Computed values

aluminium (Al) (Fm-3m), (501) face, unreconstructed (100) vicinal by GGA-PBEsol (remark: not checked against measurements) → surface energy 1.17 J/m²; vs experiment: Al (Fm-3m): mean surface energy = 1.14 J/m² (at 23-32% of melting temperature, possibly oxidized surface, void annealing)
isolated slab with 3 metal-atom layers built from bulk P21/c HfO2 in the (110) orientation, without adsorbed species by one-shot HSE06 on r2SCAN+rVV10 orbitals and geometries (remark: not checked against measurements; it may have no barrier to the lower form; only metastable) → surface energy (mean of both faces) 1.85 J/m², energy relative to the bulk monoclinic (P21/c) phase 1461.5 meV per cation
free-standing (011) slab of polar orthorhombic (Pca21) Hf0.5Zr0.5O2 with 12 cation layers, polarization along c, alternating Hf and Zr planes, 1 F⁻ adsorbed on the positive surface and as many O replaced by F on the negative surface per 37 Å² cell by r2SCAN on r2SCAN+rVV10 geometries (remark: not checked against measurements) → surface energy (mean of both faces, relative to the crystal and free HF and H2O at 0 K) 0.95 J/m², energy relative to the bulk monoclinic (P21/c) phase and free HF and H2O at 0 K 239.4 meV per cation, energy of the crystal that it was cut from relative to the bulk monoclinic (P21/c) phase 54.6 meV per cation, vacuum level at the polarization's positive face minus that at its negative face 2.20 eV
nickel monoaluminide (NiAl) (Pm-3m), (201) face, unreconstructed vicinal with (100) terraces ending in Al, minimum-energy edge termination in PBEsol with chemical potentials halfway between their limits, least coordinated site 8-coordinate Al, 0.5 Al missing per repeat compared with bulk and terraces by LDA on rescaled PBEsol geometries (remark: not checked against measurements) → surface energy (chemical potentials midway between the pure elements' limits) 2.07 J/m²
cobalt disilicide (CoSi2), (223) face, CaF₂ structure, non-reconstructed, cut off-axis from (111), complete Si–Co–Si sandwich atop each terrace, step-edge termination with the next-to-lowest PBEsol energy midway between the Si-rich and Co-rich limits, fewest neighbors on Si (5), no excess of either element by GGA-PBEsol (remark: not checked against measurements) → surface energy 2.05 J/m²
a free-standing (101) film of 8 cation layers cut from polar orthorhombic (Pca21) ZrO2, polar axis c, at -3% biaxial strain, with 1 × (OH⁻ added on the positive face and H⁺ added on the negative face) per 35 Å² cell by one-shot HSE06 on r2SCAN+rVV10 orbitals and geometries (remark: not checked against measurements) → surface energy (mean of both faces, relative to the equally strained crystal and free H2O at 0 K) 1.04 J/m², energy relative to the bulk monoclinic (P21/c) phase without strain and free H2O at 0 K 418.3 meV per cation, energy of the equally strained crystal that it was cut from relative to the bulk monoclinic (P21/c) phase without strain 134.3 meV per cation
PdAl (P213), (201) face, outer planes as cut: Pd/Pd/Pd/Pd at depths of 0.0/0.2/0.6/0.8 Å by rev-vdW-DF2 (remark: not checked against measurements) → surface energy (at mid-range chemical potentials) 2.13 J/m², surface energy (Al-poor limit) 1.86 J/m², surface energy (Al-rich limit) 2.40 J/m²
Mo3Al (Pm-3n), (210) face, outer planes as cut: Al/Mo/AlMo4/Mo at depths of 0.0/0.6/1.1/1.7 Å by optB88-vdW//rev-vdW-DF2 (remark: not checked against measurements) → surface energy (at mid-range chemical potentials) 2.76 J/m²
Mo (Im-3m), (901) surface, unreconstructed, vicinal to (100) by GGA-PBEsol (remark: not checked against measurements) → surface energy 3.58 J/m²; vs experiment: Mo (Im-3m): mean surface energy = 2.6 J/m²
free-standing rutile (P42/mnm) TiO2(110) slab with 4 cation layers, 2×1 surface unit cell, area 38 Å², HF adsorbed on both sides, 2 on each by r2SCAN+rVV10 (remark: not checked against measurements) → surface energy (mean of both faces, relative to the crystal and free HF at 0 K) -0.35 J/m², energy change from the bare film (per HF taken up, negative if favorable) -1.412 eV
free-standing (01-12)-cut membrane of corundum-structured Ga2O3 (R-3c) comprising 8 cationic layers, planes indexed using lattice constants 5.0, 5.0, 13.4 Å, after adsorption of 1 HF on each face of the 27 Å² cell by LDA on r2SCAN+rVV10 geometries (remark: not checked against measurements) → surface energy (mean of both faces, relative to the crystal and free HF at 0 K) 0.42 J/m², energy relative to the bulk β (C2/m) phase and free HF at 0 K 80.4 meV per cation, energy of the crystal that it was cut from relative to the bulk β (C2/m) phase -6.1 meV per cation, energy change from the bare film (per HF taken up, negative if favorable) -1.959 eV
copper (Cu) (Fm-3m), (553) face, unreconstructed (111) vicinal by RPBE on rescaled PBEsol geometries (remark: not checked against measurements) → surface energy 1.21 J/m²; vs experiment: Cu (Fm-3m): mean surface energy = 1.78 J/m²
ruthenium monosilicide (RuSi) (Pm-3m), (111) face, outer planes as cut: Si/Ru/Si/Ru at depths of 0.0/0.8/1.7/2.5 Å by optB88-vdW//rev-vdW-DF2 (remark: not checked against measurements) → surface energy (at mid-range chemical potentials) 1.89 J/m²
free-standing wurtzite (P6_3mc) ZnO(10-10) slab with 6 cation layers, 2×1 surface unit cell, area 34 Å², H2O adsorbed on both sides, 5 on each by r2SCAN+rVV10 (remark: this method missed its lab check) → surface energy (mean of both faces, relative to the crystal and free H2O at 0 K) -1.18 J/m², energy change from the bare film (per H2O taken up, negative if favorable) -1.037 eV
niobium trialuminide (NbAl3) (I4/mmm), (001) face, outer planes as cut: AlNb/Al2/AlNb/Al2 at depths of 0.0/2.2/4.3/6.5 Å, axes: 3.8 × 3.8 × 8.6 Å by rev-vdW-DF2 (remark: not checked against measurements) → surface energy (at mid-range chemical potentials) 2.48 J/m², surface energy (Al-poor limit) 2.21 J/m², surface energy (Al-rich limit) 2.75 J/m²
freestanding (100)-oriented film of rocksalt MgO (Fm-3m, 8 cation layers thick), clean film held at -2% biaxial lattice strain by r2SCAN on r2SCAN+rVV10 geometries (remark: not checked against measurements) → surface energy (mean of both faces, relative to the equally strained crystal) 1.00 J/m², energy relative to the bulk rock salt (Fm-3m) phase without strain 152.8 meV per cation, energy of the equally strained crystal that it was cut from relative to the bulk rock salt (Fm-3m) phase without strain 21.5 meV per cation, magnitude of the difference between its faces' vacuum levels 0.00 eV